formula, symmetry, case, theory, remark, result
hexagonal yttrium manganese aluminum sulfide (Y3MnAlS7), P63, "(12-30) face, terminated by 2 S, with S beneath, from the bulk band edges", HSE06, -, ionization potential 6.7 eV
(1 1 0) orthorhombic RbPSe6 surface, Pca21, "RbSe-terminated, with 2 Se beneath", r2SCAN+rVV10, -, energy of filled surface states above the top of the valence band 0.84 eV; unoccupied surface-state depth (Ec − Ess) 0.45 eV; directionally averaged tensile surface stress 0.1 N/m
rhombohedral scandium gallium oxide (Sc3GaO6), R-3, Mg_{Sc}, r2SCAN with HSE06 band edges, further charges may be stable, no. of unpaired electrons for defect charge +2 1; no. of unpaired electrons for defect charge 0 1; no. of unpaired electrons for defect charge -1 0.00
(0 0 1) double perovskite La2NiIrO6 surface, -, "La2O2-terminated, with 2 O beneath and, on the other side, terminated by 2 O, with NiIr beneath", r²SCAN, -, average surface energy of the two slab faces 1.50 J/m^2; mean surface stress (fxx + fyy)/2 (tension positive) 2.0 N/m